Simulation summary

| Crystal | Space group | Method | ⟨d⟩ from the Hf site to its 7 NNs [Å] |
|---|---|---|---|
| ZrHf3Si4 | Pm | GGA-PBE | 2.765 |